Within HSE06, the (11-20) surface of Cd2HgZn2Se5 (R3m) (6.3 Å film) is found to have an ionization energy of 6.1 eV.